| compound | symmetry | method | result |
|---|---|---|---|
| Zn₃AuLa₂ | #69 | r2SCAN meta-GGA | D(EF) with spin-orbit interaction 0.77 per eV per atom |
| Au₅Pd₆Mg | #71 | r2SCAN meta-GGA | D(EF) with spin-orbit interaction 0.49 per eV per atom |
| MoTa₂S₆ | #12 | r²SCAN+rVV10 | D(EF) with spin-orbit interaction 0.25 per eV per atom |
| Au₃MgBa₂As₄ | #115 | r2SCAN meta-GGA | D(EF) with spin-orbit interaction 0.19 per eV per atom |
| In₂Hg₂Sr | #139 | r2SCAN meta-GGA | D(EF) with spin-orbit interaction 0.37 per eV per atom |
| Cu3Ir4O12 | Im-3 | r2SCAN meta-GGA | D(EF) with spin-orbit interaction 0.70 per eV per atom; cohesive energy per atom with spin-orbit coupling (SOC) 4.57 eV per atom |
| Au₂Ag₂Sr₇ | #44 | r2SCAN meta-GGA | D(EF) with spin-orbit interaction 0.64 per eV per atom |
| Sr2AuZn | P21/m | r2SCAN meta-GGA | D(EF) with spin-orbit interaction 0.58 per eV per atom |
| SnInMg | #107 | r2SCAN meta-GGA | D(EF) with spin-orbit interaction 0.45 per eV per atom |
| Ba3Au2Si4 | C2/m | r2SCAN meta-GGA | D(EF) with spin-orbit interaction 0.62 per eV per atom |
| V4SnC2Se | P-6m2 | r2SCAN meta-GGA | D(EF) with spin-orbit interaction 0.53 per eV per atom |
| CsCl-type TlLi | - | r2SCAN meta-GGA | D(EF) with spin-orbit interaction 0.28 per eV per atom |
| SrAu2Bi | Fm-3m | r²SCAN+rVV10 | D(EF) with spin-orbit interaction 0.57 per eV per atom |
| BiPd₂Ba₂ | #71 | r²SCAN+rVV10 | D(EF) with spin-orbit interaction 0.47 per eV per atom |
| Bi₃Se₃S | #11 | r²SCAN+rVV10 | D(EF) with spin-orbit interaction 0.32 per eV per atom |
| Au₂AsP₂ | #12 | r2SCAN meta-GGA | D(EF) with spin-orbit interaction 0.014 per eV per atom |
| HfCu2Zn | Fm-3m | r2SCAN meta-GGA | D(EF) with spin-orbit interaction 0.32 per eV per atom; cohesive energy per atom with spin-orbit coupling (SOC) 4.03 eV per atom |
| UPa₃K₄Se₈ | #166 | r²SCAN+rVV10 | D(EF) with spin-orbit interaction 0.54 per eV per atom |
| Sc₂BaSb₂ | #139 | r²SCAN+rVV10 | D(EF) with spin-orbit interaction 0.53 per eV per atom |
| SnMgLa | #139 | r2SCAN meta-GGA | D(EF) with spin-orbit interaction 0.52 per eV per atom |
| Y4SiI5 | C2/m | r²SCAN+rVV10 | D(EF) with spin-orbit interaction 0.34 per eV per atom |
| Ta5Al3B | P63/mcm | r2SCAN meta-GGA | D(EF) with spin-orbit interaction 0.24 per eV per atom; cohesive energy per atom with spin-orbit coupling (SOC) 6.51 eV per atom |
| Au₂IrCa₈ | #8 | r2SCAN meta-GGA | D(EF) with spin-orbit interaction 0.54 per eV per atom |
| SrPdCuSbAs | P4/nmm | r2SCAN meta-GGA | D(EF) with spin-orbit interaction 0.28 per eV per atom |